First-principles data

crystal; space group; system; method; remark; result
AgCrO2F2; P21/m, No. 11; at 300 K; r²SCAN+U; -; "median speed (heat carriers along the worst direction) 1.4 km/s; median lifetime (heat carriers along the worst direction) 3.5 ps"
CaNiO3; P63mc, No. 186; -; r²SCAN+U; has imaginary modes; "most imaginary phonon frequency -156 cm-1; highest phonon frequency 720 cm-1"
Sr3In(BO3)3; R-3, No. 148; at 300 K; DFT-r2SCAN; -; "frequency below which heat is carried in 100 nm grains (50%) 55 cm-1; frequency below which heat is carried in 100 nm grains (90%) 160 cm-1"
Ge3N4; P31c, No. 159; -; DFT-r2SCAN; -; "highest phonon frequency 909 cm-1; highest longitudinal phonon frequency at gamma 909 cm-1; mean phonon frequency 477 cm-1; Debye temperature of the mean phonon frequency 914 K; widest phonon gap 269 cm-1; zero point energy 88.6 meV/atom"